Simulation summary

## Mg₂Hg₄SeS₅ in P1
r²SCAN results
volume: 25.4 Å³/atom

## Y4P3Bi in Pm-3m
PET-OMat-S (machine-learned potential) results
formation energy: -1.33 eV/atom

## La₃YSc₄Pt₈ intermetallic in I4/mmm
r²SCAN results
density: 11.34 g/cm³
mean distance to the nearest neighbour: 2.889 Å
lattice constant a: 6.865 Å
lattice constant c: 13.95 Å
mean distance from Y to its 14 nearest neighbours: 3.243 Å
mean distance from La to its 14 nearest neighbours: 3.287 Å

## Ir₄CuAl₂Ga intermetallic in Fmm2
HISS results
computed band gap: 0.00 eV